Crystal; Symmetry; System; Method; Remark; Result
LaAgZn2; Fm-3m; -; r²SCAN; -; "density 7.595 g/cm³; mean distance to the nearest neighbour 2.993 Å; lattice constant a 6.912 Å; mean distance from the La site to its 8 nearest neighbours 2.993 Å"
orthorhombic CdAg2CsF5; Immm; -; r²SCAN; -; median energy of the optical transitions 11.09 eV
cubic GaCsCl3; Pm-3m; -; LDA; -; lowest optical phonon at the zone centre (negative if imaginary) 61.68 cm⁻¹
trigonal NbHfS3Te; P3m1; uniaxial [1-100] strain of -0.75%; HSE06; doubtful; density of states within about 0.2 eV of the Fermi level 0.330 states/eV per atom
C10H6As4Se4; Fmmm; -; SCAN+rVV10; -; formation energy 0.34 eV/atom
orthorhombic WBa2O5; Pnma; shear strain of +0.75% between the [001] and [100] directions; r²SCAN; doubtful; electron effective mass 1.29 m_e
monoclinic ZnNaCsS2; C2/c; uniaxial [100] strain of -1.5%; r²SCAN; -; electron effective mass 0.28 m_e
IrPtNi3Al5; P4mm; -1.2% biaxial strain in the (001) plane; HSE06; -; density of states within about 0.2 eV of the Fermi level 0.233 states/eV per atom